Calculated properties

According to r²SCAN, Pt3Rh6TaTi2 (#25) has a cell volume per atom of 14.4 Å3/atom.